First-principles data

| compound | space group | system | observed | theory | remark | result |
|---|---|---|---|---|---|---|
| NiCo$_5$Mn$_4$ | P4/mmm | manganese-site iron (14-fold site), with 25% iron | - | GGA-PBEsol | - | density of electronic states g(E) within roughly 0.4 eV on either side of the Fermi level 1.123 states/eV per atom; electron spin polarization in an energy window around E$_F$ 4.76 %; total magnetic moment per cell 18.14 Bohr magnetons; maximum site-projected spin moment 2.722 Bohr magnetons |
| CrCo4Ga3 | P4/mmm | neutral Co vacancy (8-fold site), 32-atom cell, from the pure elements | - | TM | doubtful: it includes the strain energy of another functional's geometry | formation enthalpy 0.76 eV |
| Al$_3$Ni$_2$Ru | P$\bar{3}$m1 | neutral aluminum vacancy (next to 5 Ni and 3 Ru), 36-atom host supercell | - | optB88-vdW | - | density of electronic states g(E) within roughly 0.4 eV on either side of the Fermi level 0.491 states/eV per atom |
| Cr2B | Fddd | (010) surface, 5.5 Å film | Cr2B (Fddd): work function = 2.46 eV (extrapolated to 0 K from linear high-temperature dependence) | r²SCAN | - | workfunction 4.05 eV |